Task: estimate the r2SCAN+rVV10 result for Mg adatom on a free-standing 1T-SnS2 monolayer with a nearest-neighbour S divacancy across the layer, one vacancy in the top and one in the bottom face (relaxed adsorbed position, 46 atoms per periodic cell of the sheet).
Answer: energy of the highest occupied state referenced to the atom-side vacuum level -5.74 eV and ε_LUMO relative to E_vac on the atom's side -4.65 eV

Q: What does ωB97M-V//PBE0-D3(BJ) give for gaseous Cu(allyl)?
A: The electronic ground-state spin multiplicity is 1.

Q: What does CCSD(T)//ωB97X-D3(BJ) give for RuOBr3⁺ formation from gas-phase RuOBr4 (e⁻ + RuOBr4 → RuOBr3⁺ + Br + 2e⁻) (remark: not checked against measurements; some of this molecule's thresholds have a large triples correction)?
A: The minimum energy thermochemically required for the reaction at 0 K is 10.48 eV.

Task: estimate the RPBE//rev-vdW-DF2 result for the transfer of one CH3CH(CH2)CH3 ligand from adsorbed Al(CH3CH(CH2)CH3)2(Me-amd) to the Al/Rh-terminated RhAl(110) surface to leave adsorbed Al(CH3CH(CH2)CH3)(Me-amd) (Me-amd: N,N'-dimethylacetamidinate) (remark: this method puts whole depositions too far uphill).
Answer: ΔE_rxn (species adsorbed separately) -0.91 eV

Task: estimate the transition-state theory on HSE06-D3(BJ)//r2SCAN+rVV10 result for the reaction AsH2C(CH3)3(g) → AsHC(CH3)3* + H* (dissociative adsorption) at neighbouring atoms of two dimers in one row (bare Ge and bare Ge) on clean Ge(001)-2x1 (surface supercell of 2.56 nm²) (remark: r2SCAN+rVV10 missed its lab check on barriers).
Answer: common logarithm of the rate constant in s⁻¹ for the adsorbed reactant to cross the barrier at 300 °C 7.1, common logarithm of the rate constant in s⁻¹ for the adsorbed reactant to cross the barrier at 400 °C 7.9 and common logarithm of the rate constant in s⁻¹ for the adsorbed reactant to cross the barrier at 500 °C 8.6

Task: estimate the optB88-vdW//rev-vdW-DF2 result for CH3CH2CH2C(ads) on NiSi(111) with Ni/Si termination (remark: the same calculation in rev-vdW-DF2 missed its lab check).
Answer: ΔE_form (ref. CH4(g) and H2(g)) 2.64 eV

Task: estimate the r2SCAN on HSE06 geometries result for the point defect Va_Si in 4H-SiC [P63mc] (4H polytype, charge -2, spin 1, on the quasi-cubic site of Si, about Cs symmetry, nucleus: Si with 4 C at 1.82 to 1.90 Å, 3.69 Å from the atom with the most spin, mean of 2 alike) (remark: not fully relaxed).
Answer: integrated spin magnetization in the atom's Voronoi volume 0.005 electrons

Q: What does RPBE on r2SCAN geometries give for Os substituting for Rh at the unstable stacking fault for 1/6[11-2] slip on (111) in Rh [Fm-3m] (remark: not checked against measurements)?
A: The E_seg at the site nearest the fault plane, negative for binding is 0.094 eV and the E_seg at the most stable site near the fault, negative for binding is -0.054 eV.

Q: What does scalar-relativistic CCSD(T) give for the Cd + Sb system (two neutral atoms in free space) (lowest-energy state found, classical scattering from the repulsive branch, as a function of c.m. collision energy) (remark: not checked against measurements)?
A: The σm at 100 eV is 5.44 Å² and the σm at 300 eV is 3.59 Å².

Q: What does ωB97X-D3(BJ) give for gaseous Co(NMe2)2⁺ (quintet, cation of: bis(dimethylamido)cobalt) (remark: a ground state's spin is unsure)?
A: The Co(center)–N(ligand) distance is 1.845 angstrom and the N–Co–N angle is 180 deg.

Q: What does ωB97M-V//ωB97X-D3(BJ) give for gaseous VO2Br (name: bromodioxovanadium) (remark: not checked against measurements; unsure, as CCSD(T) disagrees; the double hybrid and the other functionals disagree)?
A: The first VDE of the corresponding monoanion is 3.57 eV.

Task: estimate the PBE0-D3(BJ)//ωB97X-D3(BJ) (ωB97X-V for some structures) result for the gas-phase oxidative addition MoCp(CO)(NO) + H2 → MoH2Cp(CO)(NO) (remark: the same calculation in ωB97M-V missed its lab check on activation energies).
Answer: transition-state enthalpy at 298 K (relative to the separated reactants, quintet path, step 1 of 2) 171.7 kJ/mol

Task: estimate the PBE0-D3(BJ)//ωB97X-D3(BJ) result for the gas-phase ion-pair formation e⁻ + Ti(vinyl)Cl3 → TiCl3⁻ + C2H3⁺ + e⁻ (remark: not checked against measurements).
Answer: minimum energy thermochemically required for the reaction at 0 K 9.14 eV

Q: What does rev-vdW-DF2 give for the CH3NCH2 + O → CH3NCH + OH reaction with all species adsorbed on Mo(110) (remark: a lower path, on which other bonds change too, may exist)?
A: The stretched C-H bond length in the TS geometry (bond breaking) is 1.54 angstrom, the H-O separation at the saddle point for the nascent bond is 1.22 angstrom, the magnitude of the imaginary frequency at the transition state in the rigid-slab approximation is 1385 1/cm, the net charge on the adsorbate at the saddle point (Bader partitioning) is -1.74 e and the ZPE correction to Ea,fwd is -0.10 eV.

Q: What does scalar-relativistic r2SCAN give for the Cu + Zr system (two neutral atoms in free space) (lowest electronic state found, unrestricted calculation)?
A: The mean-square total spin ⟨S²⟩ at a distance of 0.6 Å is 8.75, the mean-square total spin ⟨S²⟩ at a distance of 0.7 Å is 3.78, the mean-square total spin ⟨S²⟩ at a distance of 0.8 Å is 3.78, the mean-square total spin ⟨S²⟩ at a distance of 0.9 Å is 3.77, the mean-square total spin ⟨S²⟩ at a distance of 1 Å is 3.77 and the mean-square total spin ⟨S²⟩ at a distance of 1.1 Å is 3.77.

Task: estimate the rev-vdW-DF2 result for the reaction AlH3* → AlH2* + H* on Ru(0001).
Answer: stretched Al-H bond length in the TS geometry (bond breaking) 2.51 angstrom, magnitude of the imaginary frequency at the transition state in the rigid-slab approximation 443 1/cm, net charge on the adsorbate at the saddle point (Bader partitioning) 0.63 e and ZPE correction to Ea,fwd -0.07 eV

Task: estimate the DFT (r2SCAN) result for an O atom (bonded to 2 In and 2 Zn; 3.12 Å from the defect) at an O vacancy (charge +2; the missing O was bonded to 3 In and 1 Zn; nearest metals Zn at 1.7 Å, In at 2.6 Å, In at 2.7 Å, In at 2.8 Å and Zn at 3.2 Å) in amorphous indium-zinc oxide (1:3 In:Zn) (remark: such values missed their lab check; a learned potential made the glass; includes a lasting rearrangement of the glass).
Answer: nuclear quadrupole coupling constant C_Q of ¹⁷O 1.87 MHz and ηQ 0.81

Q: What does r2SCAN ΔSCF on r2SCAN+rVV10 geometries give for a Mo atom (in CH3Cl3Mo; bonded to C and 3 Cl, and to O of the surface) of the adsorbed product of the step O-MoCl4* + AlMe3 → O-MoMeCl3* + AlMe2Cl (earlier: MoCl5 binds at O-H and loses Cl as HCl) on α-cristobalite SiO2(101) with 4.9 single silanols per nm² (coverage 0.61 per nm²) (remark: not checked against measurements; the product may have lower forms; about the mean of a spin-split line; functionals disagree widely; less sure for a transition metal in a compound)?
A: The core-level Mo 3d5/2 binding-energy shift (relative to Mo bonded to 6 C in gaseous hexacarbonylmolybdenum) is 3.13 eV, the initial-state part of the Mo 3d5/2 shift (relative to Mo bonded to 6 C in gaseous hexacarbonylmolybdenum) is 3.63 eV and the final-state (screening) part of the Mo 3d5/2 shift (relative to Mo bonded to 6 C in gaseous hexacarbonylmolybdenum) is -0.50 eV.

Task: estimate the rev-vdW-DF2 result for an ordered monolayer of the alcohol C12H26O (R-OH → RO* + H*, R = dodecyl, H* on a surface anion) on pristine m-HfO2(001) (molecules packed at 3.79 per nm², 1 to a cell) (remark: this kind of calculation missed its lab check; such tilts were far too large).
Answer: θ_tilt of the chains (vs surface normal) 49 deg

Task: estimate the DFT (PBEsol) result for the band of the rock of CH3 bonded to C (mixed with the rock of CH2 bonded to two C; rock of CH2 bonded to C and Si; the 3rd highest in wavenumber of 3 such; one mode per cell) at the reacting site after the step Si-H* + Si(nPr)Cl3 → Si-Si(nPr)Cl2* + HCl on Si(100)-(2×1), with one H on each dimer atom (1.2 nm² cell) (remark: not checked against measurements; the product may have lower forms; rough, from few k-points).
Answer: in-plane IR intensity per cell (x + y) 9.5 km/mol

Task: estimate the HISS result for N on O's site in amorphous In-Ga oxide (In:Ga = 1:1) (at an O site originally bonded to In at 2.05 Å, In at 2.06 Å, In at 2.09 Å, Fermi level at the conduction band minimum, against ½N2 and ½O2) (remark: a learned potential made the glass; not checked against measurements, and a related check on crystals missed; one site in one model).
Answer: formation energy of the defect in the +1 charge state 5.71 eV and formation energy of the defect in the -1 charge state 4.11 eV

Q: What does r2SCAN ΔSCF give for a Zn atom (neighbours O at 1.92, 1.96 and 2.00 Å; H at 1.69 Å; nearest metal Zn at 3.01 Å; 1.69 Å from the defect) at interstitial H (charge -1; as H on metal; nearest metals Zn at 1.7 Å, Zn at 1.8 Å, In at 2.2 Å, Zn at 3.3 Å and Zn at 3.3 Å) in amorphous indium-zinc oxide (1:1 In:Zn) (remark: not checked against measurements; a learned potential made the glass; usually not the lowest form at this charge; includes a lasting rearrangement of the glass; without the cell's charged background, about 0.2 eV higher per unit of positive charge)?
A: The core-electron binding energy shift ΔCEBE of Zn 2p from the Zn mean in the defect-free film is 0.13 eV.

Task: estimate the hybrid DFT (HSE06) result for the point defect Y_Si in β-Si3N4 (total magnetic moment 2 μB for q = +1 and 1 μB for q = 0) (remark: it has rearranged away from the named sites; such values missed their lab check).
Answer: lattice relaxation energy in charge state +1, starting from the relaxed structure of charge state 0 0.69 eV, Huang-Rhys parameter for charge state +1, from the relaxed geometry of charge state 0 12, accepting-mode phonon energy ħΩ for charge state +1, along the +1/0 configuration coordinate 48 meV, lattice relaxation energy in charge state 0, starting from the relaxed structure of charge state +1 0.89 eV, Huang-Rhys parameter for charge state 0, from the relaxed geometry of charge state +1 14 and accepting-mode phonon energy ħΩ for charge state 0, along the +1/0 configuration coordinate 55 meV

Q: What does PBEsol on r2SCAN geometries give for Zn_Pt at the (111) intrinsic stacking fault in Pt [Fm-3m] (remark: not checked against measurements)?
A: The E_seg at the site nearest the fault plane, negative for binding is -0.003 eV and the E_seg at the most stable site near the fault, negative for binding is -0.040 eV.

Task: estimate the rev-vdW-DF2 result for the loss of one H atom from adsorbed CH2C(N)CHO to the Cu(111) surface, leaving CH2C(N)CO* and H* (remark: this method missed its lab check).
Answer: activation energy (Ea) relative to the adsorbed reactant state 1.25 eV

Q: What does HISS give for the point defect Te_O in monoclinic Ga2O3 (4-fold Ga-coordinated O site, mean distance 2.01 Å, total magnetic moment 0 μB for q = +6 and 1 μB for q = +5, metastable configuration for q = +5) (remark: it has rearranged away from the named sites; the same atoms are lower as another defect; one charge is never the lowest (negative U); an unsure charge correction; one vibration describes it poorly; the host also self-traps holes; such barriers missed their lab check, and real ones can be far lower)?
A: The height of the crossing point above the initial-state minimum in the configuration coordinate diagram, hole capture at q = +5 is 0.07 eV.

Task: estimate the LAK on r2SCAN geometries result for an O atom (bonded to 2 In and 1 Ga; 3.10 Å from the defect) at an O vacancy holding two H (charge +2; as one H on metal and a hydroxyl; the missing O was bonded to 3 In and 1 Zn; nearest metals In at 1.8 Å, Zn at 2.0 Å, In at 2.4 Å, In at 2.6 Å and Ga at 3.5 Å) in amorphous InGaZnO4 (remark: such values missed their lab check; a learned potential made the glass; includes a lasting rearrangement of the glass).
Answer: nuclear quadrupole coupling constant C_Q of ¹⁷O 5.37 MHz

Task: estimate the ωB97M-V//ωB97X-D3(BJ) result for gaseous n-C3F7OCH3 (name: heptafluoropropyl methyl ether).
Answer: vertical ionization potential 12.20 eV

Task: estimate the rev-vdW-DF2 with HSE06 band edges result for La on Sc's site in cubic Sc2O3 [Ia-3] (on the 8a site with 6 O neighbours at a mean 2.12 Å, with the pure elements as reservoirs) (remark: not checked against measurements).
Answer: defect formation energy at mid-gap 1.67 eV and q minimizing the formation energy E_f(q) at EF = Eg/2 above the VBM 0.00 e

Q: What does rev-vdW-DF2 give for the reaction CCC* → C2* + C* on Si-terminated ZrSi2(021) (axes c < a < b) (remark: this method missed its lab check; the surface itself rearranges)?
A: The activation energy (Ea) relative to the adsorbed reactant state is 1.38 eV.

Q: What does r2SCAN-D4//ωB97X-D3(BJ) give for the gas-phase dissociative electron attachment e⁻ + InH2F → InH2 + F⁻ (remark: not checked against measurements)?
A: The minimum energy thermochemically required for the reaction at 0 K is 1.76 eV.

Task: estimate the scalar-relativistic Hartree-Fock result for an isolated pair of neutral F and Ni atoms (lowest electronic state found, head-on collision, by centre-of-mass energy) (remark: not checked against measurements).
Answer: distance of closest approach at 1000 eV 0.3957 angstrom and distance of closest approach at 3000 eV 0.2521 angstrom